low-density a-InGaZnO4 (ρ = 5.53 g/cm³), O atom (neighbours In at 2.05 Å (which has 5 O), In at 2.11 Å (4 O), In at 2.12 Å (6 O); 3.26 Å from the defect) at an O vacancy (charge +1; the missing O was bonded to 3 In and 1 Ga; nearest metals In at 1.8 Å, Ga at 2.0 Å, In at 2.5 Å, In at 2.6 Å and Zn at 3.2 Å) | HSE06 on r2SCAN geometries (remark: not checked against measurements; a learned potential made the glass; this form is never the stable one in HSE06) | ¹⁷O isotropic hfcc -38.3 MHz | ¹⁷O hyperfine coupling A_xx (smallest-magnitude principal value) -26.5 MHz | ¹⁷O hyperfine coupling A_yy (intermediate-magnitude principal value) -26.9 MHz | principal ¹⁷O hyperfine coupling constant of largest magnitude -61.4 MHz